Calculations on Mo2VReTe8 (Imm2) with r2SCAN+rVV10 yield a calculated band gap of 0.53 eV.
With HSE06 hybrid DFT, we obtain for orthorhombic ordered AlAs0.5Sb0.5 (110) (Amm2, No. 38) (7.7 Å film) a calculated band gap of 0.00 eV.
With HSE06 hybrid DFT, we obtain for the (101) surface plane of tetragonal zirconium gold arsenide (Zr4AuAs) (P4/mcc, No. 124) (6.3 Å film) a calculated band gap of 0.00 eV.
With HSE06 hybrid DFT, we obtain for the (10-10) surface plane of rhombohedral rubidium cadmium tin chloride (Rb2CdSnCl6) (R-3, No. 148) (4.4 Å film) a calculated band gap of 4.81 eV.
Calculations on the (100) surface of Ag2CuSbSe4 (I-42m) (5.7 Å film) with DFT (PBEsol) yield a calculated band gap of 0.00 eV.
Calculations on a film with its surfaces parallel to the (0001) planes of Mg-Y-Sc compound Mg3YSc3 (about 13 Å thick (on the ordered crystal's own axes), with Cd for the outermost Mg) with HSE06 hybrid DFT yield a calculated band gap of 0.00 eV.
Calculations on rhombohedral Ir4Bi4Te3S (R3, No. 146) with M06-HF yield a calculated band gap of 4.89 eV.
With DFT (PBEsol), we obtain for tetragonal Hf3NbCN2 (I4mm, No. 107) a calculated band gap of 0.00 eV.